Calculated properties

[r2SCAN on r2SCAN+rVV10 geometries] 0.5 ML O(3-fold hollow)/Mo(110)-(2×1), C atom (in C2H6N; bonded to 3 H and N; one of 2 alike) of reacted Hf(NMe2)4 (split into C6H18HfN3 (on Mo and O) and C2H6N (on Mo)), surface coverage 0.89 nm⁻² (remark: other products may be lower): Bader charge of C (ground state) = 0.32 e, Bader charge of C (with the core hole, counting its charge) = -0.77 e, adsorbate's gain of Bader electrons with the core hole (which overstates the charge transfer) = 0.50, range of the initial-state C 1s shifts over the like atoms (highest less lowest) = 0.16 eV
[LDA on r2SCAN+rVV10 geometries] substitutional Be on the Al site at the 180° domain wall lying in the (10-10) plane of wurtzite AlN, zigzag inversion domain wall IDB*, defect charge -1, one defect in every 93 Å² of wall plane (remark: not checked against measurements; uncorrected for its images' field, which can attract the wall): binding energy to the wall (positive if they attract) = 0.147 eV, size of its energy difference between the two domains = 0.000 eV
[HSE06 on r2SCAN geometries] reduced-density amorphous InGaZnO4 (ρ = 4.75 g cm⁻³), O atom (bonded to 2 In and 1 Ga; 3.45 Å from the defect) at an O vacancy (charge +2; the missing O was bonded to 3 In; nearest metals In at 2.2 Å, In at 2.3 Å, In at 2.6 Å, Ga at 3.3 Å and Zn at 3.7 Å) (remark: such values missed their lab check; a learned potential made the glass; includes a lasting rearrangement of the glass): quadrupole coupling C_Q of ¹⁷O = 4.16 MHz
[harmonic transition-state theory on r2SCAN+rVV10//rev-vdW-DF2] reaction SiH3OCH(CH2N(CH3)2)(CH3)* → dmap* + SiH3* on Ni/Si-terminated NiSi(010) (axes b < a < c), dmap: 1-dimethylamino-2-propoxide (remark: the same calculation in rev-vdW-DF2 missed its lab check on barriers; the saddle has no imaginary mode on a rigid slab; the barrier may be too low, as DFT didn't follow the whole path; it probably has a faster way to split): log10 of the forward rate constant in s⁻¹ (200 °C) = 11.8, log10 of the forward rate constant in s⁻¹ (300 °C) = 11.9, log10 of the forward rate constant in s⁻¹ (400 °C) = 12.1, log10 of the reaction probability per collision from the gas (300 °C) = 0.0
[ωB97M(2)//PBE0-D3(BJ)] gas-phase reaction MnCp(C2H4)(CO)2 → MnCp(C2H4)(CO) + CO (remark: this method missed its lab check; far from the other functionals): bond dissociation enthalpy at 298 K = 268.3 kJ/mol
[harmonic transition-state theory on RPBE//rev-vdW-DF2] surface step cyclo[CH(SiI)CHCHCHCH]* → (Cp)* + SiI* on the Si-terminated C54-TiSi2(111) surface: log10 of the forward rate constant in s⁻¹ (200 °C) = 6.5, log10 of the forward rate constant in s⁻¹ (300 °C) = 7.6, log10 of the forward rate constant in s⁻¹ (400 °C) = 8.3
[RPBE-D3//r2SCAN+rVV10] SiMe2(OMe)2 adsorbed on α-cristobalite SiO2(101) with 4.9 single silanols per nm², adsorbed as the whole molecule, 0.61 per square nanometre (remark: the same calculation in r2SCAN+rVV10 missed its lab check): adsorption energy (negative if bound) = -0.93 eV
[LAK on r2SCAN geometries] amorphous InZnO_x (In/Zn = 5/1), O atom (bonded to 2 In and 2 Zn; 3.37 Å from the defect) at an O vacancy holding one H (charge +1; as H on metal; the missing O was bonded to 4 In; nearest metals In at 2.0 Å, In at 2.2 Å, In at 2.8 Å, In at 3.0 Å and In at 3.6 Å) (remark: such values missed their lab check; a learned potential made the glass): quadrupole coupling C_Q of ¹⁷O = -2.90 MHz